Task: estimate the ωB97M-V/SMD//B3LYP-D4 with no outer waters result for the monoanion [Cr(C6H5O7)(OH)(H2O)2]⁻ in water solution (octahedral, quartet, ligand bound by 1 alcohol O and 2 carboxyl O, protonated at carboxyl O; ligand, in any protonation state: citrate).
Answer: Wiberg bond order, Cr to the alcoholic O of the ligand 0.51, lowest Cr–O(carboxyl) Wiberg bond index 0.34, highest Wiberg bond index for coordination of the ligand's carboxyl oxygen to chromium 0.41, WBI of the Cr–O(hydroxide) bond 0.57, lowest Cr–OH2 Wiberg bond index 0.25 and largest Cr–O(water) Wiberg bond index 0.26